Within harmonic transition-state theory on RPBE//rev-vdW-DF2, CO* -> C* + O* on Si-terminated TaSi2(10-12) (remark: the surface itself rearranges) is found to have a log10 of the backward rate constant in s⁻¹ (300 °C, per site at unit coverages) of -3.3.
the reaction step from MoO2F2* and Si(CH3)3* to MoO2F* and SiF(CH3)3* on the Mo(110) facet was studied in harmonic transition-state theory on RPBE//rev-vdW-DF2 (remark: only an estimate, as no saddle converged; further bonds break past the saddle), where its log10 of the backward rate constant in s⁻¹ (300 °C, per site at unit coverages) equals -5.4.
the reaction CH2C* → CH2* + C* on Si-terminated TiSi(210) (axes b < c < a) was studied in harmonic transition-state theory on rev-vdW-DF2 (remark: this method missed its lab check on barriers; the surface itself rearranges), where its log10 of the backward rate constant in s⁻¹ (300 °C, per site at unit coverages) equals 1.9.
Within harmonic transition-state theory on r2SCAN+rVV10//rev-vdW-DF2, the loss of one F atom from adsorbed Al(CH3)3F to the W(110) surface, leaving Al(CH3)3* and F* (remark: the same calculation in rev-vdW-DF2 missed its lab check on barriers; only an estimate, as no saddle converged) is found to have a log10 of the backward rate constant in s⁻¹ (300 °C, per site at unit coverages) of 10.7.
the reaction Ti(NH3)Br3* → TiBr3* + NH3* on N/Ti-terminated TiN(100) was studied in harmonic transition-state theory on rev-vdW-DF2 (remark: this method missed its lab check on barriers; a lower minimum than the products' lies just after the saddle), where its log10 of the backward rate constant in s⁻¹ (300 °C, per site at unit coverages) equals 7.8.
Within harmonic transition-state theory on rev-vdW-DF2, CH2NH2* dissociation to CH2* + NH2* on Si-terminated WSi2(112) (tetragonal phase) (remark: this method missed its lab check on barriers; the surface itself rearranges) is found to have a log10 of the backward rate constant in s⁻¹ (300 °C, per site at unit coverages) of -3.7.
the reaction SiH3OH* → SiH2OH* + H* on Ru(10-11) was studied in harmonic transition-state theory on r2SCAN+rVV10//rev-vdW-DF2 (remark: the same calculation in rev-vdW-DF2 missed its lab check on barriers; it probably has a faster way to split; no saddle, as the path falls straight to the products; a reactant or product has no intact minimum; further bonds break past the saddle), where its log10 of the backward rate constant in s⁻¹ (300 °C, per site at unit coverages) equals 5.4.
the reaction Co(CH2CHCH2)(CO)3* → Co(CH2CHCH2)(CO)2* + CO* on Co/Si-terminated CoSi(100) precovered with 3.8 CO per nm² (1.56 nm² cell) was studied in harmonic transition-state theory on r2SCAN+rVV10//rev-vdW-DF2 (remark: the same calculation in rev-vdW-DF2 missed its lab check on clean surfaces' barriers; the energy of spin polarization is rev-vdW-DF2's; an adsorbed state may be short-lived; the barrier may be too high, as the path starts above the reactants' lowest state; an earlier saddle may be higher; the slab's lower magnetic state isn't used), where its log10 of the backward rate constant in s⁻¹ (300 °C, per site at unit coverages) equals -9.4.